Calculated properties

An In atom (bonded to 5 O; to 6 O without the defect; 3.61 Å from the defect) at interstitial H (charge -1; as a hydroxyl; nearest metals Zn at 2.4 Å, Ga at 2.4 Å, Ga at 2.5 Å, In at 2.7 Å and Zn at 2.7 Å) in InGaZnO4 quenched into the amorphous state at 270 K ps⁻¹ was studied in LAK on r²SCAN geometries (remark: such values missed their lab check, which had only other elements; a learned potential made the glass; the structure isn't a minimum in HSE06; it may ionize in a larger cell; metals trap two of the electrons, and in HSE06 such forms are almost never as stable as charge +1; the sign means little, as η is near 1), where its ¹¹⁵In nuclear quadrupole coupling constant (C_Q) equals 245 MHz.
The etch step *MoO + *F → MoOF(g) (the Mo is an adatom, and takes F from the terrace) on Mo(110) with 0.9×10¹⁴ cm⁻² F adsorbed on the terrace (surface area of 1.12 nm² per cell) was studied in r²SCAN+rVV10 (remark: not checked against measurements), where its energy of reaction to the adsorbed products, desorption energy not included equals -0.29 eV and its reaction energy, final state the adsorbed product in its most stable form found equals -0.43 eV.
Within r²SCAN+rVV10, the reaction BH2* → BH* + H* (decomposition of an adsorbed fragment; the group's H moves to a surface Si atom that is three or more bonds from its site, and its B atom bonds to a surface Si atom that is two bonds from its site) at the two atoms of one dimer (Si-BH2 and Si-H) on otherwise adsorbate-free Si(001)-2×1 at +3.0% in-plane strain (A = 2.51 nm² per surface cell) (remark: a bare dimer is flat rather than buckled in some state; its electronic state is in doubt; on this stretched face a flat dimer may be lower; the surface rearranged as it relaxed) is found to have a ZPE contribution to the reaction energy ΔE of 0.01 eV.
Within scalar-relativistic CCSD(T), a pair of neutral Cr and Zn atoms in vacuum (pair energy minus the sum of the isolated-atom energies, lowest state found) (remark: not checked against measurements) is found to have a two-body interaction energy at 0.25 Å separation of 7780.2 eV, a two-body interaction energy at 0.3 Å separation of 5034.2 eV, a two-body interaction energy at 0.35 Å separation of 3443.0 eV, a two-body interaction energy at 0.4 Å separation of 2443.6 eV, a two-body interaction energy at 0.45 Å separation of 1689.5 eV and a two-body interaction energy at 0.5 Å separation of 1186.4 eV.
Within r²SCAN+rVV10, an unsupported 6-cation-layer slab model of the rutile (P42/mnm) TiO2 (100) surface (2×2 supercell, 1 H2O adsorbed on each surface per 54 Å² cell) (remark: not checked against measurements; sensitive to the arrangement of H) is found to have a magnitude of the vacuum-level step across the film of 0.01 eV and a change in ionization potential relative to the bare film (from the bulk VBM, averaged over both surfaces) of -0.29 eV.
Within r²SCAN+rVV10, an antipolar Pbca HfO2 (201) slab in vacuum (7 cation layers) (clean slab, indexed to a 10.0 × 5.2 × 5.0 Å bulk cell) (remark: not checked against measurements) is found to have an E_surf (mean of both faces) of 1.97 J m-2, a relative energy with the bulk monoclinic (P21/c) phase set to zero of 674.8 meV per cation, an E(parent bulk) − E(monoclinic P21/c bulk) of 24.0 meV per cation and a magnitude of the vacuum-level step across the film of 0.01 eV.
Within LC-ωPBE-D3(BJ)/SMD//B3LYP-D4 with no outer waters, the aqueous conversion of [Cd(C6H5N3)(H2O)5]²⁺ (octahedral, singlet, ligand bound by 1 ring N, protonated at ring N) to [Cd(C6H5N3)(H2O)4]²⁺ (trigonal bipyramidal, singlet, ligand bound by 1 ring N, protonated at ring N) (balanced by liquid water; ligand, in any protonation state: benzotriazole) (remark: not checked against measurements) is found to have a standard Gibbs energy change (ΔG°, 25 °C) of 6.8 kJ mol⁻¹.
Within rev-vdW-DF2//r²SCAN+rVV10, the etch step (*O)3Si(OH) + HI(g) → (*O)3SiI + H2O(g) (HI replacing OH) on α-cristobalite SiO2(101) with 4.9 single silanols per nm² (1.63 nm² cell) (remark: not checked against measurements) is found to have a binding energy of the reactant on the surface before reaction (negative if bound) of -0.27 eV, a ΔEr from isolated reactants to desorbed products of 0.44 eV, a ΔE (separated reactants → separated products, best site) of 0.37 eV, an energy of the adsorbed product state with respect to the separated reactants of -0.07 eV and a desorption energy of the gaseous reaction product of 0.51 eV.
the reaction Ru(EtCp)(dmpd)* → Ru(CH3C(CH2)CHC(CH2)CH2)(EtCp)* + H* on Ru(10-15) (dmpd: 2,4-dimethylpentadienyl) was studied in optB88-vdW//rev-vdW-DF2 (remark: this method puts whole depositions too far uphill), where its reaction energy with each species adsorbed separately equals -1.24 eV.
Within r2SCAN, O vacancy in the vicinity of the a-InGaZnO4/a-SiO2 interface (model no. 2) (5.3 Å into the amorphous SiO2 from interface 2, total charge 0, reaction: Si-Si + H2 → Si-H + H-Si) (remark: one path at one site in one model; may include a change elsewhere in the stack; only H's modes are counted; not checked against measurements) is found to have a ZPE correction to Ea,fwd with ordinary hydrogen (protium) of 0.063 eV, a zero-point energy of the transition state minus that of the reactant state, with deuterium of 0.044 eV, a zero-point energy correction to the reverse barrier for hydrogen of -0.116 eV, a ΔE_ZPE,rev (D) of -0.082 eV, a reaction ZPE change, products minus reactants, with ¹H of 0.178 eV and a ΔE_ZPE (reaction, D) of 0.126 eV.
Within ωB97M-V/SMD//B3LYP-D4, the cleavage of the Si–H bond in SiH3-H by aqueous HF (explicit solvation by 3 further H2O, 1 mol dm⁻³ etchant, by an associative mechanism) (remark: this method missed its lab check) is found to have an Eel(reactant complex) − Eel(separated reactants) of -9.6 kJ mol⁻¹, an electronic energy of TS1 (Si–F bond formation and 2 H transfers) relative to the separated reactants of 37.4 kJ mol⁻¹, an electronic energy of the intermediate adduct with respect to the isolated reactants of 36.1 kJ mol⁻¹, a relative electronic energy of TS2 (Si–H scission with H transfer, separated reactants = 0) of 46.7 kJ mol⁻¹ and an electronic energy of the post-reactive complex measured from the reactants at infinite separation of -69.9 kJ mol⁻¹.
Within scalar-relativistic Hartree-Fock, a pair of neutral Al and Fe atoms in vacuum (spin treatment: unrestricted, state: lowest found) (remark: unlike r2SCAN's) is found to have a 2M_S at R = 1.5 Å of 5.
Within PW6B95-D3(BJ)//ωB97X-D3(BJ), the gas-phase reaction HfCpCl3 + SiF(OH)(OSiH3)2 → Hf(OSiF(OSiH3)2)Cl3 + CpH (second reactant: a molecular model of a silanol beside a fluoride; surface modeled: silica) (remark: not checked against measurements) is found to have a ΔH_rxn at 298 K of 9.0 kJ mol⁻¹.
Within rev-vdW-DF2, the reaction Ti(N(CH3)2)2Cl* → Ti(N(CH3)2)2* + Cl* on Al-terminated γ-TiAl(110) (remark: this method puts whole depositions too far uphill) is found to have a reaction energy with each species adsorbed separately of 0.46 eV.
the gas-phase reaction TaCl3 → TaCl2 + Cl was studied in a collision-limit estimate on ωB97M(2)//PBE0-D3(BJ) with Lindemann falloff (remark: not checked against measurements; a ground state's spin is unsure; the products need a change of spin), where its upper bound on the rate constant as log10(k/s⁻¹), 300 °C, 100 Pa N2 equals -27.9.
Within HSE06, V(Hf) in hafnium silicate (HfSiO4) in I41/amd, tetragonal (overall spin moment 1 μB when the defect charge is -1, 0 μB when it is -2) (remark: one charge is never the lowest (negative U); such energies were too low in their lab check) is found to have an Eem^vert (e⁻ capture, initial q = -1) of 4.16 eV, a vertical photoionisation energy for electron release from charge state -2 of 6.76 eV, a vertical photoluminescence energy for hole capture at charge -2 of 0.48 eV and a vertical hole photoionization energy of the defect in charge state -1 of 3.09 eV.